Simulation summary

compound; space group; case; method; result
ScS; Fm-3m; lattice parameters set to SmS values; r²SCAN+rVV10; "DOS near E_F (about ±0.2 eV) 0.787 states/eV per atom; mean Fermi velocity ⟨v_F⟩ 5.299 10⁵ m/s"
FePtPd6; P4/mmm; lattice parameters set to FePtNi6 values; GGA-PBEsol; net spin moment 0.49 μB per atom
ordered PtNiSi0.5Ge1.5; Pm; -; PET-OMat-S (machine-learned potential); E_f -0.41 eV/atom
Ca2CdGe; Fmmm; -; PBE+D3(BJ); DOS near E_F (about ±0.2 eV) 0.346 states/eV per atom
Li4AuInPb2; R-3m; -; PET-OMat-S (machine-learned potential); K_0 39 GPa
Ti2Ir3Pt3B2; P4mm; 3 GPa; GGA-PBE; "length of lattice vector a 3.899 Å; cell length c 9.498 Å; density ρ 14.71 g/cm^3; average nearest-neighbor distance 2.187 Å; smallest first-neighbour distance of iridium 1.968 Å; longest Ir–X distance (X = first-shell neighbor) 2.114 Å"
NbW3Se8; Pmm2; +3.6% uniaxial deformation along [100]; GFN1-xTB (tight binding); atomic volume 18.9 A^3/atom
Hf2ZrS6; C2/m; biaxially strained by -4.5% in the (001) plane; PBE+D3(BJ); atomic volume 20.4 A^3/atom
MgVGeO5; P-1; -; r2SCAN meta-GGA; net spin moment 0.12 μB per atom
ordered FeGe0.25Si0.75; R3; -; PET-OMat-S (machine-learned potential); atomic volume 11.4 A^3/atom
TaNbV2O10; Pm; -; AM05; calculated band-gap energy 1.66 eV
PtHg2GaPb2; R-3m; +1.5% shear strain between [0001] and [11-20]; GGA-PBE; "DOS near E_F (about ±0.2 eV) 0.380 states/eV per atom; strain energy 0.238 meV atom⁻¹; shear stress component 0.199 GPa"